formula & case & theory & remark & activation barrier from the separately adsorbed reactants [eV] \\
\hline
conversion of adsorbed Ir(CH2CHCH2)3 and adsorbed oxygen into adsorbed Ir(CH2CHCH2)2(CH2CCH2) and adsorbed OH on Ir(211) & - & optB88-vdW//rev-vdW-DF2 & the same calculation in rev-vdW-DF2 missed its lab check; a much lower path may exist & 2.49 \\
the reaction CH3C(CH2)CH2* + O* → CH3C(CH)CH2* + OH* on Mo(110) & - & r2SCAN+rVV10//rev-vdW-DF2 & the same calculation in rev-vdW-DF2 missed its lab check & 1.42 \\
the reaction Ru(Me-amd)2(CO)2* + H* → Ru(Me-amd)(CO)2* + HMe-amd* on Ru(10-11) & HMe-amd: N,N'-dimethylacetamidine, Me-amd: N,N'-dimethylacetamidinate & r2SCAN+rVV10//rev-vdW-DF2 & the same calculation in rev-vdW-DF2 missed its lab check; the saddle is only one stage's, and another may be higher; DFT didn't follow the whole path & 1.90 \\
the reaction CCHCHCHCHO* + O* → CCHCHCHCO* + OH* on Rh(211) & - & optB88-vdW//rev-vdW-DF2 & the same calculation in rev-vdW-DF2 missed its lab check & 1.54 \\